Computed values

crystal & symmetry & system & method & remark & change in volume [%] \\
\hline
ordered Mg0.5Zn0.5O & P-4m2, #115 & pressurized to 5 GPa & DFT (r2SCAN) & - & -3.284 \\
Ge4SF6 & R3 & at 4.5 GPa & r2SCAN+D3(BJ) & - & -15.37 \\
Zn2SSe & P-4m2 & at 3 GPa & hybrid DFT (HSE06) & - & -3.949 \\
Pt5Au & P4/mmm, #123 & pressurized to 10 GPa & DFT (r2SCAN) & - & -3.617 \\
K4CdAs2 & R-3m, #166 & pressurized to 6 GPa & DFT (r2SCAN) & - & -20.23 \\
V2Pd & P4/nmm, #129 & pressurized to 6 GPa & DFT (r2SCAN) & - & -2.893 \\
MgCd3S2Se2 & R3m, #160 & pressurized to 3 GPa & DFT (r2SCAN) & - & -4.790 \\
wurtzite MgTe & P63mc & at 1 GPa & DFT (r2SCAN) & - & -2.476 \\
SnSiGe2 & P3m1 & at 4.5 GPa & DFT (r2SCAN) & - & -5.840 \\
AlCl3 & R-3 & at 1.5 GPa & HSE06+D3 & - & -7.582 \\
Ni5AuSn6 & R-3, #148 & pressurized to 12 GPa & DFT (r2SCAN) & - & -7.863 \\
NiAs-type AlP & P63/mmc & at 2 GPa & DFT (r2SCAN) & - & -1.671 \\
calcite (CaCO3) & - & pressurized to 8 GPa & hybrid DFT (HSE06) & - & -8.346 \\
Ag2ZnPbTe4 & I-42m, #121 & pressurized to 2 GPa & DFT (r2SCAN) & - & -4.230 \\
Hf3ZrGe4Sb4 & I4mm & at 4 GPa & DFT (r2SCAN) & - & -3.416 \\
Mg2SnSiN4 & I-42m & at 2 GPa & DFT (r2SCAN) & - & -1.183 \\
GaAlN2 & P3m1 & at 3 GPa & DFT-PBEsol & - & -1.473 \\
Sc2AlN3 & I4/mmm, #139 & pressurized to 4.5 GPa & hybrid DFT (HSE06) & - & -1.929 \\
HfTi2C3 & P-3m1 & at 5 GPa & DFT-PBEsol & - & -2.391 \\
AlB2N2P & I-4m2, #119 & pressurized to 20 GPa & DFT (r2SCAN) & - & -7.499 \\
SnGeSeTe & P4mm & at 3 GPa & DFT-PBEsol & - & -5.860 \\
SiBr3 & R-3, #148 & pressurized to 1 GPa & HSE06+D3 & - & -12.49 \\
Hf2ZnN & P63/mmc & at 6 GPa & DFT (r2SCAN) & - & -3.558 \\
NO2 & P-1, #2 & pressurized to 2 GPa & HSE06+D3 & doubtful: two programs disagree under rVV10 & -12.75 \\